Simulation summary

When La2Pd4Sn3Si in P-4m2, no. 115 is calculated with r2SCAN, the states at Fermi level with spin-orbit coupling is 0.54 per eV per atom.
We ran r2SCAN on Pt7Al2Sn in I4/mmm, no. 139 and found that its states at Fermi level with spin-orbit coupling is 0.35 per eV per atom.
When CaPtGa6 in P4/mmm is calculated with r2SCAN, the states at Fermi level with spin-orbit coupling is 0.27 per eV per atom.
When K2CeThTe4 in P2/m is calculated with r2SCAN+rVV10, the states at Fermi level with spin-orbit coupling is 0.68 per eV per atom.
When ScZrAu2 in P4/mmm, no. 123 is calculated with r2SCAN, the states at Fermi level with spin-orbit coupling is 0.64 per eV per atom.
We ran r2SCAN on Ta2Nb10RhAu3 in Pmmm, no. 47 and found that its states at Fermi level with spin-orbit coupling is 1.31 per eV per atom.
When Bi7Sb in Cm, no. 8 is calculated with r2SCAN+rVV10, the states at Fermi level with spin-orbit coupling is 0.03 per eV per atom.
We ran r2SCAN on Sr2IrAu3Ga4 in P-4m2, no. 115 and found that its states at Fermi level with spin-orbit coupling is 0.45 per eV per atom.